formula & case & method & remark & relative energy (fluorite-type polymorph taken as zero) [meV atom⁻¹] \\
\hline
cotunnite-type CaF$_{2}$ & - & MS-PBEl & - & 55.51 \\
fluorite-type SrF$_{2}$ & initial structure: Pnma & r²SCAN & doubtful: a label or description may not fit the structure that was computed & -0.09 \\